Computed values

[LDA] Fe4CrTi3S8 (space group P-3m1, no. 164) (remark: doubtful: it includes the strain energy of another functional's geometry): energy of mixing from TiFeS2 and CrFeS2 in the P-3m1 structure = 0.828 meV/atom